Computed values

| formula | system | theory | remark | result |
|---|---|---|---|---|
| clean Rh(111) surface | Mo atom (bonded to 5 Cl, and to 3 Rh of the surface) of intact adsorbed MoCl5, adsorbed at a surface density of 1.01 × 10¹⁴ per cm² | PBEsol ΔSCF on r²SCAN+rVV10 geometries | its lab check passed, but had no case like this; includes a rearrangement of the slab; its calibration, in a metal, may not carry over; about the mean of a spin-split line; less sure for a transition metal in a compound | Mo 3d5/2 core-level binding energy (CLBE, Fermi-level reference, aligned to one measured peak) 228.58 eV |
| bare Mo(110) | surface Mo atom (bonded to 10 Mo, and to O of the adsorbate; 0.1 Å above the adsorbate-free surface's top heavy atom; one of 3 alike) beside intact adsorbed Hf(OiPr)4, coverage 0.65 per nm² | PBEsol ΔSCF on r²SCAN+rVV10 geometries | its lab check passed, but had no case like this | Mo 3d5/2 core-level binding energy (CLBE, Fermi-level reference, aligned to one measured peak) 227.89 eV; Mo 3d5/2 binding energy shift relative to the substrate peak -0.01 eV |
| bare h-La₂O₃(0001) | Mo atom (bonded to 6 F, and to O of the surface) of intact adsorbed MoF6, adsorbed at a surface density of 0.83 × 10¹⁴ per cm² | PBEsol ΔSCF on r²SCAN+rVV10 geometries | its lab check passed, but had no case like this; partly dissociated, with a bond stretched by over 18%; its calibration, in a metal, may not carry over; at best metastable, as a reacted form is lower; a bond of the surface opens; a little less sure, as it converged slowly; functionals disagree widely; less sure for a transition metal in a compound | Mo 3d5/2 core-level binding energy (CLBE, from the surface's pre-adsorption vacuum level, aligned to one measured peak) 237.76 eV |